- In$_{2}$Ca$_{3}$O$_{6}$ in I4/mmm: DFT (PBEsol) mean atomic volume 14.4 Å³ per atom
- SnSi$_{5}$Ge$_{6}$ in P3m1: PET-OMat-S (machine-learned potential) mean atomic volume 23.1 Å³ per atom
- NbGdSe$_{4}$ in C2/c: DFT (PBEsol) mean atomic volume 24.1 Å³ per atom
- Au$_{3}$AsS$_{4}$ in Pmn2$_{1}$: hybrid DFT (HSE06) (remark: doubtful: it relaxed to a cell whose proportions differ from the given one's by over 8%) mean atomic volume 28.5 Å³ per atom